Ag2Cu4Pt [Imm2] by EAM (force field) => bulk modulus B 114 GPa
Sr2TiRuO6 [Fm-3m] by GGA-PBEsol => bulk modulus B 190 GPa
CaIrIn2 [Cmcm] by PET-MAD-S 1.6 (machine-learned potential) => bulk modulus B 71 GPa
AgIn3Sb2Te2 [P-4m2] by r2SCAN meta-GGA => bulk modulus B 44 GPa
Al7Bi3As2Sb2 [R3m] by PET-MAD-S 1.6 (machine-learned potential) => bulk modulus B 52 GPa
Mn5Fe6Si [Immm] by MACE-MPA-0 (machine-learned potential) => bulk modulus B 121 GPa
Y4CoRhPd [P2/m] by GGA-PBEsol => bulk modulus B 86 GPa
MgPdNiIn [F-43m] by PET-OMat-S (machine-learned potential) => bulk modulus B 106 GPa